Calculated properties

| crystal | symmetry | method | average first-shell bond length around the Ga site [angstrom] |
|---|---|---|---|
| monoclinic Ga₄La₅ | C2/m | r2SCAN meta-GGA | 2.623 |